Calculations on an In atom (bonded to 5 O; 3.17 Å from the defect) at interstitial H (charge -1; as a hydroxyl; nearest metals Ga at 2.3 Å, Ga at 2.5 Å, In at 2.7 Å, In at 2.9 Å and Ga at 2.9 Å) in InGaZnO<sub>4</sub> quenched into the amorphous state at 3 K ps⁻¹ with HSE06 on r2SCAN geometries (remark: such values missed their lab check, which had only other elements; a learned potential made the glass; it may ionize in a larger cell; metals trap two of the electrons, and in HSE06 such forms are almost never as stable as charge +1; includes a lasting rearrangement of the glass) yield a C_Q(¹¹⁵In) of 350 MHz.

Calculations on an In atom (bonded to 5 O and 1 H; to 6 O without the defect; 2.33 Å from the defect) at an O vacancy holding one H (charge +1; as H on metal; the missing O was bonded to 2 In and 2 Zn; nearest metals Zn at 1.7 Å, In at 2.5 Å, In at 2.7 Å, Zn at 2.8 Å and Ga at 3.1 Å) in a-In–Ga–Zn–O with cation ratio In:Ga:Zn = 5:1:3 with LAK on r2SCAN geometries (remark: such values missed their lab check, which had only other elements; a learned potential made the glass; includes a lasting rearrangement of the glass; the sign means little, as η is near 1) yield a C_Q(¹¹⁵In) of 214 MHz.

Calculations on an In atom (bonded to 6 O; 3.81 Å from the defect) at an O vacancy holding one H (charge +1; as H on metal; the missing O was bonded to 3 In; nearest metals In at 2.2 Å, In at 2.2 Å, In at 2.3 Å, In at 3.8 Å and In at 3.8 Å) in amorphous In2O3 with LAK on r2SCAN geometries (remark: such values missed their lab check, which had only other elements; a learned potential made the glass) yield a C_Q(¹¹⁵In) of 163 MHz.

Calculations on an In atom (bonded to 6 O at 2.12 to 2.44 Å) in a-In–Ga–Zn–O with cation ratio In:Ga:Zn = 4:1:1 (undefected host, quenched structure no. 4) with LAK on r2SCAN geometries (remark: such values missed their lab check, which had only other elements; a learned potential made the glass) yield a C_Q(¹¹⁵In) of 268 MHz.

With HSE06 on r2SCAN geometries, we obtain for an In atom (bonded to 6 O at 2.05 to 2.41 Å) in amorphous In-Ga oxide (In:Ga = 1:2) (defect-free, quenched sample 1) (remark: such values missed their lab check, which had only other elements; a learned potential made the glass) a C_Q(¹¹⁵In) of -347 MHz.

Calculations on an In atom (bonded to 5 O; 3.93 Å from the defect) at an O vacancy (charge +2; the missing O was bonded to 2 In, 1 Ga and 1 Zn; nearest metals In at 2.1 Å, In at 2.3 Å, Ga at 2.4 Å, Zn at 2.9 Å and Ga at 3.3 Å) in a-In–Ga–Zn–O with cation ratio In:Ga:Zn = 3:1:2 with LAK on r2SCAN geometries (remark: such values missed their lab check, which had only other elements; a learned potential made the glass; includes a lasting rearrangement of the glass) yield a C_Q(¹¹⁵In) of -214 MHz.

With HSE06 on r2SCAN geometries, we obtain for an In atom (bonded to 6 O at 2.06 to 2.28 Å) in a-In–Ga–Zn–O with cation ratio In:Ga:Zn = 5:1:6 (undefected host, quenched structure no. 1) (remark: such values missed their lab check, which had only other elements; a learned potential made the glass) a C_Q(¹¹⁵In) of 184 MHz.

Calculations on an In atom (bonded to 6 O and 1 H; to 6 O without the defect; 2.35 Å from the defect) at an O vacancy holding two H (charge 0; as two H on metals; the missing O was bonded to 3 In; nearest metals In at 2.0 Å, In at 2.2 Å, In at 2.3 Å, Ga at 3.0 Å and Zn at 3.1 Å) in a-In–Ga–Zn–O with cation ratio In:Ga:Zn = 4:2:3 with r²SCAN (remark: such values missed their lab check, which had only other elements; a learned potential made the glass) yield a C_Q(¹¹⁵In) of -256 MHz and a quadrupolar asymmetry parameter η<sub>Q</sub> of 0.39.

With LAK on r2SCAN geometries, we obtain for an In atom (bonded to 6 O; 2.35 Å from the defect) at an O vacancy holding one H (charge +1; as H on metal; the missing O was bonded to 3 In and 1 Zn; nearest metals Zn at 1.9 Å, In at 2.2 Å, In at 2.3 Å, In at 2.7 Å and Zn at 3.6 Å) in a-In–Ga–Zn–O with cation ratio In:Ga:Zn = 1:1:2 (remark: such values missed their lab check, which had only other elements; a learned potential made the glass; includes a lasting rearrangement of the glass) a C_Q(¹¹⁵In) of -185 MHz.

Calculations on an In atom (neighbours O at 2.13, 2.13, 2.24, 2.30 and 2.37 Å; H at 1.88 Å; nearest metal In at 3.15 Å; 1.88 Å from the defect) at an O vacancy holding one H (charge +1; as H on metal; the missing O was bonded to 2 In and 1 Ga; nearest metals In at 1.8 Å, In at 2.0 Å, Ga at 2.8 Å, In at 3.6 Å and Ga at 3.7 Å) in amorphous oxide of In and Ga in the atomic ratio 1:1 with LAK on r2SCAN geometries (remark: such values missed their lab check, which had only other elements; a learned potential made the glass; includes a lasting rearrangement of the glass; the sign means little, as η is near 1) yield a C_Q(¹¹⁵In) of 219 MHz and a quadrupolar asymmetry parameter η<sub>Q</sub> of 0.97.

Calculations on an In atom (with a share of the trapped electrons; neighbours O at 2.14, 2.15 and 2.17 Å; nearest metal Zn at 2.63 Å; 1.3 Å from the defect) at an O vacancy (charge 0; the missing O was bonded to 1 In and 3 Zn; nearest metals In at 1.3 Å, Zn at 1.7 Å, Zn at 2.4 Å, Zn at 2.6 Å and Zn at 3.5 Å) in amorphous oxide of In and Zn in the atomic ratio 1:2 with HSE06 on r2SCAN geometries (remark: such values missed their lab check, which had only other elements; a learned potential made the glass; the sign means little, as η is near 1) yield a C_Q(¹¹⁵In) of -337 MHz and a quadrupolar asymmetry parameter η<sub>Q</sub> of 0.90.

Calculations on an In atom (bonded to 5 O; 2.68 Å from the defect) at interstitial H (charge -1; as a hydroxyl; nearest metals In at 2.7 Å, In at 2.8 Å, In at 2.8 Å, In at 2.8 Å and In at 2.9 Å) in amorphous In-Zn oxide (In:Zn = 5:1) with LAK on r2SCAN geometries (remark: such values missed their lab check, which had only other elements; a learned potential made the glass; metals trap two of the electrons, and in HSE06 such forms are almost never as stable as charge +1; includes a lasting rearrangement of the glass) yield a C_Q(¹¹⁵In) of 158 MHz.